| compound | symmetry | system | method | remark | lattice thermal conductivity at 200 K [W/(m K)] | lattice thermal conductivity at 400 K [W/(m K)] | lattice thermal conductivity at 600 K [W/(m K)] |
|---|---|---|---|---|---|---|---|
| indium gallium zinc oxide | R3m | Sb substitutional on Ga (SbGa), ordered supercell, charge state 0, 1E+20 defects/cc, isotropic average | PBEsol (partly with r2SCAN force constants) + T-matrix and Boltzmann transport | the same calculation in r2SCAN missed its lab check; the real, disordered material conducts heat much less well | 24.2 | 11.9 | 8.01 |
| bixbyite In2O3 | Ia-3 | Be on In's site, C2-symmetric In site, charge -1, Be relaxed off the site, no free-carrier scattering, 1e20 defects/cm³ | HSE06 (partly with r2SCAN force constants) + T-matrix and Boltzmann transport | the same calculation in r2SCAN missed its lab check on dopants that give free carriers; the defect's scattering is probably a little low | 17.1 | 8.25 | 5.75 |
| C | Fd-3m | Li on C's site, charge +1, 2 unpaired electrons, Li relaxed off the site, no free-carrier scattering, 1e20 defects/cm³ | HSE06 (partly with r2SCAN force constants) + T-matrix and Boltzmann transport | the same calculation in r2SCAN missed its lab check on dopants that give free carriers; leaves out scattering by the defect's spin or reorientation; from a small supercell, whose images affect the defect strongly; rough, as a distortion around the defect is nearly unstable | 1390 | 561 | 462 |
| wurtzite aluminum nitride | P63mc | O substitutional on N (ON), charge state -1, off-center O, free-carrier scattering neglected, defect concentration 1×10²⁰ cm⁻³, directionally averaged | r2SCAN + T-matrix and Boltzmann transport | this method missed its lab check on dopants that give free carriers; the defect's scattering is probably a little low | 151 | 98.9 | 74.1 |
| 3C-silicon carbide | F-43m | Se substitutional on C (SeC), defects of charge +2 at 1 × 10²⁰ cm⁻³, no scattering by free electrons or holes | r2SCAN + T-matrix and Boltzmann transport | this method missed its lab check on dopants that give free carriers; the defect's scattering is probably a little low; may not be converged in the phonon mesh | 305 | 171 | 123 |
| monoclinic gallium oxide | - | oxygen monovacancy (V_O), orientation-averaged, 1 × 10²⁶ m⁻³ uncharged defects on triply coordinated O sites with two tetrahedral Ga neighbors | HSE06 (partly with r2SCAN force constants) + T-matrix and Boltzmann transport | the same calculation in r2SCAN missed its lab check; a lower structure may have been missed; this charge state may not be the stable one | 23.5 | 10.9 | 7.21 |
| zinc-blende indium phosphide | F-43m | H substitutional on P (HP), uncharged, H shifted off its lattice site, akin to an interstitial next to a vacancy, 1E20 defects per cm³ | HSE06 (partly with r2SCAN force constants) + T-matrix and Boltzmann transport | the same calculation in r2SCAN missed its lab check | 25.2 | 15.0 | 11.0 |
| wurtzite gallium nitride | - | Pt substitutional on Ga (PtGa), neutral charge state, spin moment 3 μ_B, defect density 1×10²⁰ cm⁻³, orientationally averaged | PBEsol (partly with r2SCAN force constants) + T-matrix and Boltzmann transport | the same calculation in r2SCAN missed its lab check; leaves out scattering by the defect's spin or reorientation | 117 | 73.4 | 54.5 |